Computed values

Formula, Space group, System, Method, κ_lat (a axis) [W m⁻¹ K⁻¹], Lattice thermal conductivity along the b axis [W m⁻¹ K⁻¹], LTC along the c-axis [W m⁻¹ K⁻¹]
ordered CdSe₀.₂₅S₀.₇₅, #160, T/K = 300, r²SCAN+rVV10, 6.3, 6.3, 5.5